Calculated properties

Formula & Space group & Case & Functional & Remark & Result \\
\hline
La2BiN & P4/nmm, tetragonal & n-type conduction & r2SCAN+SOC & The undoped crystal's own electrons and holes change the coefficient by 10 μV/K or more up to 10²⁰ per cm³ at 300 K, up to 10²⁰ at 600 K and up to 10²⁰ at 900 K, and the second set's often at heavier doping and lower temperature too. Those values, of which some even have their sign reversed, hang on the overlap, and on giving electrons and holes the same relaxation time. r2SCAN can close a real gap. HSE06 gives these bands no gap & Seebeck coefficient at 900 K (doping 1e+18 per cm³) 1 μV/K; Seebeck coefficient at 900 K (doping 1e+19 per cm³) -1 μV/K; Seebeck coefficient at 900 K (doping 1e+20 per cm³) -19 μV/K; Seebeck coefficient at 900 K (doping 1e+21 per cm³) -66 μV/K \\
Pb3Mg3(TeO6)(PO4)2 & P321, trigonal & holes & r2SCAN+SOC & - & Seebeck coefficient at 900 K (doping 1e+18 per cm³) 776 μV/K; Seebeck coefficient at 900 K (doping 1e+19 per cm³) 578 μV/K; Seebeck coefficient at 900 K (doping 1e+20 per cm³) 380 μV/K; Seebeck coefficient at 900 K (doping 1e+21 per cm³) 184 μV/K \\
AgInSnS4 & Imma, orthorhombic & n-type conduction & r2SCAN+SOC & The undoped crystal's own electrons and holes change the coefficient by 10 μV/K or more up to 10¹⁸ per cm³ at 900 K, and the second set's often at heavier doping and lower temperature too. Those values hang on the gap, and on giving electrons and holes the same relaxation time. r2SCAN usually makes a gap too narrow. HSE06 gives these bands a gap of 1.45 eV & Seebeck coefficient at 900 K (doping 1e+18 per cm³) -423 μV/K; Seebeck coefficient at 900 K (doping 1e+19 per cm³) -272 μV/K; Seebeck coefficient at 900 K (doping 1e+20 per cm³) -146 μV/K \\
BaDy2PdO5 & P4/mbm, tetragonal & n-type conduction & HSE & - & Seebeck coefficient at 900 K (doping 1e+18 per cm³) -809 μV/K; Seebeck coefficient at 900 K (doping 1e+19 per cm³) -610 μV/K; Seebeck coefficient at 900 K (doping 1e+20 per cm³) -412 μV/K; Seebeck coefficient at 900 K (doping 1e+21 per cm³) -212 μV/K \\
Ba4Ti3O10 & Fmm2, orthorhombic & n-type conduction & r2SCAN+SOC & - & Seebeck coefficient at 900 K (doping 1e+18 per cm³) -716 μV/K; Seebeck coefficient at 900 K (doping 1e+19 per cm³) -518 μV/K; Seebeck coefficient at 900 K (doping 1e+20 per cm³) -321 μV/K; Seebeck coefficient at 900 K (doping 1e+21 per cm³) -150 μV/K \\
BiPO4 & P21/m & holes & r2SCAN+SOC & - & Seebeck coefficient at 900 K (doping 1e+18 per cm³) 756 μV/K; Seebeck coefficient at 900 K (doping 1e+19 per cm³) 558 μV/K; Seebeck coefficient at 900 K (doping 1e+20 per cm³) 363 μV/K; Seebeck coefficient at 900 K (doping 1e+21 per cm³) 186 μV/K \\
Ba3SeS2 & P-3m1 & electrons & HSE06+SOC & - & Seebeck coefficient at 900 K (doping 1e+18 per cm³) -642 μV/K; Seebeck coefficient at 900 K (doping 1e+19 per cm³) -444 μV/K; Seebeck coefficient at 900 K (doping 1e+20 per cm³) -250 μV/K; Seebeck coefficient at 900 K (doping 1e+21 per cm³) -89 μV/K \\
ScAs3S6 & P21/m, monoclinic & n-type conduction & r2SCAN+SOC & The undoped crystal's own electrons and holes change the coefficient by 10 μV/K or more up to 10¹⁸ per cm³ at 900 K, and the second set's often at heavier doping and lower temperature too. Those values hang on the gap, and on giving electrons and holes the same relaxation time. r2SCAN usually makes a gap too narrow. HSE06 gives these bands a gap of 1.25 eV & Seebeck coefficient at 900 K (doping 1e+18 per cm³) -369 μV/K; Seebeck coefficient at 900 K (doping 1e+19 per cm³) -410 μV/K; Seebeck coefficient at 900 K (doping 1e+20 per cm³) -224 μV/K; Seebeck coefficient at 900 K (doping 1e+21 per cm³) -56 μV/K \\
In7RhGeO8 & F-43m, cubic & n-type conduction & r2SCAN+SOC & - & Seebeck coefficient at 900 K (doping 1e+18 per cm³) -419 μV/K; Seebeck coefficient at 900 K (doping 1e+19 per cm³) -235 μV/K; Seebeck coefficient at 900 K (doping 1e+20 per cm³) -90 μV/K \\
La2Mo2O9 & P1, triclinic & n-type conduction & r2SCAN+SOC & The electrons are so heavy that they may hop rather than move in bands, which the calculation assumes & Seebeck coefficient at 900 K (doping 1e+18 per cm³) -762 μV/K; Seebeck coefficient at 900 K (doping 1e+19 per cm³) -564 μV/K; Seebeck coefficient at 900 K (doping 1e+20 per cm³) -365 μV/K; Seebeck coefficient at 900 K (doping 1e+21 per cm³) -162 μV/K \\
AgNO3 & R3m, rhombohedral & n-type conduction & HSE06+SOC & - & Seebeck coefficient at 900 K (doping 1e+18 per cm³) -664 μV/K; Seebeck coefficient at 900 K (doping 1e+19 per cm³) -466 μV/K; Seebeck coefficient at 900 K (doping 1e+20 per cm³) -272 μV/K; Seebeck coefficient at 900 K (doping 1e+21 per cm³) -111 μV/K \\
Al2O3 & Pbcn & holes & r2SCAN+SOC & - & Seebeck coefficient at 900 K (doping 1e+18 per cm³) 884 μV/K; Seebeck coefficient at 900 K (doping 1e+19 per cm³) 686 μV/K; Seebeck coefficient at 900 K (doping 1e+20 per cm³) 489 μV/K; Seebeck coefficient at 900 K (doping 1e+21 per cm³) 296 μV/K \\